Computed values

Pb substituting for Sn in In7Sn2 [P-31m] (1 in 6) was studied in hybrid DFT (HSE06) (remark: doubtful: it includes the strain energy of another functional's geometry), where its substitutional energy equals -0.12 eV.